Crystal; Space group; Case; Theory; Result
HfVS4; P2/m; -; PBE+D3(BJ); volume 19 Å³/atom
Sr2HfPbO6; P4/mmm; -; MACE-MPA-0 (machine-learned potential); "shear modulus (Hill average) 76.68 GPa; Young's modulus (Hill average) 193.9 GPa; elastic constant C11 235.2 GPa; elastic constant C12 102.9 GPa; elastic constant C13 70.54 GPa; elastic constant C33 276.4 GPa"
H4NF; P6_3mc; -; TPSS; "computed widest gap near the Fermi level 6.552 eV; computed gap between filled and empty levels 6.552 eV"
Cd2HgSSe2; Imm2; aluminum dopant on a mercury site, 1 in 5; optB88-vdW; "computed widest gap near the Fermi level 0.348 eV; computed gap between filled and empty levels 0.000 eV"